First-principles data

Within r2SCAN meta-GGA, Cd migration by the vacancy mechanism in AuAl2 (Fm-3m) (on Al's site, paired with a vacancy of Al) is found to have a Bader charge of Cd in the lowest-energy configuration of 0.31 e, a magnetic moment of Cd in the lowest-energy state of 0 Bohr magnetons, a ΔV_rel (ground state) of 5.1 Å^3, a nearest cadmium-gold separation in the lowest-energy state of 2.73 angstrom and a nearest cadmium-aluminum separation in the lowest-energy state of 3.02 angstrom.

Within HSE06 on r2SCAN geometries, a Ga atom (bonded to 4 O; to 5 O without the defect; 2.20 Å from the defect) at an O vacancy holding two H (charge +2; as one H on metal and a hydroxyl; the missing O was bonded to 3 Ga; nearest metals Ga at 1.8 Å, Ga at 1.8 Å, Ga at 2.3 Å, Ga at 2.9 Å and Ga at 3.3 Å) in amorphous Ga2O3 (remark: such values missed their lab check; a learned potential made the glass) is found to have a ⁷¹Ga C_Q of 15.0 MHz.

Within HSE06 on r2SCAN geometries, interstitial Na at the perfect screw dislocation in CdTe (cadmium telluride) (F-43m, no. 216) (Burgers vector 1/2⟨110⟩, line along ⟨110⟩, core structure: shuffle set, in the middle of a six-membered ring, one defect per 18.5 Å of line) (remark: not checked against measurements) is found to have a thermodynamically stable defect charge state at the core, midgap Fermi level of 1 e, a most stable charge state in the bulk with the Fermi level at mid-gap of 1 e and a charge transition level ε(+3/+1) at the dislocation core, relative to the bulk VBM of 0.48 eV.

Migration of the titanium interstitial in N6Ta5 (P63/mcm, no. 193) was studied in r2SCAN meta-GGA (remark: not checked against measurements; the ideal crystal is unstable in this method; a lower path may be missing; may be a little too low, as the path may rely on the cell's periodic images), where its migration barrier within the (001) plane equals 4.12 eV, its upper-bound activation energy for migration in three dimensions equals 7.35 eV and its solution energy at the highest saddle point, relative to bulk Ti equals 3.90 eV.

Within rev-vdW-DF2//r2SCAN+rVV10, the etch step (*Ge)2(*SiCl)SiCl + Cl(g) → (*Ge)2SiCl2 + *SiCl• (Cl• breaking the Si-Si dimer bond; Ge in place of two of the site's Si neighbours) on (2×1)-reconstructed Si(100) carrying one Cl on every dimer atom (A = 1.18 nm² per surface cell) (remark: r2SCAN+rVV10 missed its lab check on barriers; its electronic state is in doubt; other bonds change too; semilocal DFT tends to lower or remove radicals' barriers; the etchant has already bound at the start; the path was followed in a higher electronic state; the saddle covers only part of the step; the saddle may be that of another motion) is found to have a reverse barrier height referenced to an intermediate of 0.30 eV.

Within r2SCAN+rVV10, the etch step *Zn + *OH + HF(g) + NH3(g) → *Zn-F + H2O(g) + NH3(g) (HF turning OH into H2O, with NH3 as the proton's relay) on hydroxylated w-ZnO(0001), bridging OH 5.6 nm⁻² (1.08 nm² slab model) (remark: the polar slab has an unscreened field; the saddle covers only a later part of the step) is found to have a change in the slab's outward dipole per simulation cell on going from the unreacted surface to the saddle point of -0.27 e Å.

Within HSE06 hybrid DFT, a La_Hf-La_Hf pair in ferroelectric orthorhombic hafnia (ground-state configuration in each charge state) (remark: the pair may not be bound; not checked against measurements) is found to have a charge-state -2 relaxation volume, Fermi level pinned to the valence band edge of 29.5 Å^3, a ΔV_rel (q = -2, EF = EC) of 26.7 Å^3, a dΔE_f/dε for (001) in-plane biaxial strain (positive in tension), q = -2, εF = 0 at the VBM of -525 meV/% and a formation energy change per unit tensile strain under [100] uniaxial stress, q = -2, EF at the valence band maximum of -122 meV/%.

Within harmonic transition-state theory on RPBE//rev-vdW-DF2, the reaction HCOOH* → CHOH* + O* on Ru(10-15) precovered with 1.2 DMPD per nm² (1.69 nm² cell, dmpd: 2,4-dimethylpentadienyl) is found to have a log10 of the forward rate constant in s⁻¹ at 200 °C of 4.9, a log10 of the forward rate constant in s⁻¹ at 300 °C of 6.3, a log10 of the forward rate constant in s⁻¹ at 400 °C of 7.3 and a log10(k_rev/s⁻¹) at 300 °C, per site at unit coverages of -0.4.

Within HSE06 hybrid DFT, a Zn_Al-H_i pair in α-aluminum oxide (R-3c, no. 167) (charge +2, spin 1, about C1 symmetry, nucleus: O with 3 Al at 1.91 to 2.00 Å, with the most spin) is found to have a smallest-magnitude principal value of the ¹⁷O hyperfine tensor of 31.6 MHz, an intermediate-magnitude principal value of the ¹⁷O hyperfine tensor of 34.9 MHz, a ¹⁷O principal hyperfine coupling constant (largest in magnitude) of -149 MHz and a core correction A1c to the ¹⁷O Fermi-contact hyperfine coupling of 52.3 MHz.

Within rev-vdW-DF2, the band of the antisymmetric N-H stretch of weakly hydrogen-bonded NH2 bonded to Hf and Si (the lower in wavenumber of 2 such; one mode per cell) at the reacting site after the step N-H* + N-Hf(NH2)3* → (N)2Hf(NH2)2* + NH3 (earlier: HfCl4 binds at N-H and loses Cl as HCl, then NH3 replaces the grafted group's Cl with NH2, releasing HCl (three times)) on β-Si3N4(0001) functionalized with NH2 at 6.0/nm² and NH at 6.0/nm² (A_cell = 1.5 nm²) (remark: such values missed their lab check in r2SCAN+rVV10; the product may have lower forms) is found to have a vibrational frequency in the harmonic approximation of 3386 cm^-1.

An O atom (bonded to 1 In and 3 Zn; 3.03 Å from the defect) at an O vacancy (charge 0; the missing O was bonded to 2 In and 2 Zn; nearest metals In at 1.2 Å, Zn at 2.0 Å, In at 2.5 Å, Zn at 2.7 Å and Zn at 3.6 Å) in a-InZnO (In:Zn = 1:5) was studied in r2SCAN meta-GGA (remark: not checked against measurements; a learned potential made the glass; with the core hole its sign may differ), where its initial-state O 1s core-level shift (CLS) from the mean O binding energy in the defect-free film equals 0.07 eV and its initial-state oxygen 1s core-electron binding energy minus that of the same atom without the defect equals 0.28 eV.

The point defect Ru_Zr in monoclinic zirconium dioxide (charge 0, spin 1, about C1 symmetry, nucleus: O with 1 Ru at 2.06 Å and 3 Zr at 2.18 to 2.31 Å, 2.06 Å from the atom with the most spin) was studied in r2SCAN on HSE06 geometries, where its ¹⁷O quadrupole coupling constant equals -2.70 MHz and its net spin within the atom's Voronoi cell equals 0.082 electrons.

La migration by the vacancy mechanism in Ti2N (P42/mnm) (on Ti's site, paired with a vacancy of Ti) was studied in PBEsol on r2SCAN geometries (remark: the same calculation in r2SCAN missed its lab check), where its Ea for diffusion at constant cv equals 1.62 eV.

a lone Mo adatom on two epitaxial Pd monolayers strained to the in-plane lattice of the underlying Cu(100) was studied in r2SCAN+rVV10 (remark: a lower site may have been missed; the adatom is partly embedded, or the surface buckles under it; probably depends on the cell's size; functionals disagree on its spin; the added element's arrangement is assumed), where its energy change for site exchange with a surface atom equals -1.900 eV.

Within r2SCAN+rVV10//rev-vdW-DF2, SiCl3F adsorbed on Co/Si-terminated CoSi2(110) (remark: the same calculation in rev-vdW-DF2 missed its lab check) is found to have a ΔE_ads (negative for stable adsorption) of -0.48 eV and an E_form using HF, SiH4, HCl and H2 gases as references of -4.35 eV.

Within LC-ωPBE-D3(BJ)/SMD//B3LYP-D4, Cd–Se bond oxidation in Cd(OH)(H2O)2-SeH (CdSe cluster model) by aqueous Br2 (with 3 extra water molecules treated explicitly, 1 mol L⁻¹ etchant, oxidation via a multistep mechanism) (remark: this method missed its lab check; no saddle was found, so a constrained structure stands in for it; in ωB97M-V/SMD it lies below a neighboring minimum, so is no barrier from that side; includes the metal's uptake of water; the metal may hold too few waters) is found to have a Gibbs energy change from the separated reactants to transition state 2 (Br–Br bond scission) at 25 °C of -55.1 kJ/mol.